Calculations on Ir4La2GeSb3 [P-4m2] with DFT-r2SCAN yield a 400–700 nm absorption cross section per volume of a sphere in water in the small-particle limit of 15 μm²/μm³ and a 700–1350 nm absorption cross section per volume of a sphere in water in the small-particle limit of 6.9 μm²/μm³. With DFT-r2SCAN, we obtain for La5Co2Zn [I4/mcm] a La 5d contribution to N(EF) in states per eV per La atom of 0.76, a La 4f contribution to N(EF) in states per eV per La atom of 0.097, a Co 3d contribution to N(EF) in states per eV per Co atom of 0.57 and a Zn 3d contribution to N(EF) in states per eV per Zn atom of 0.007.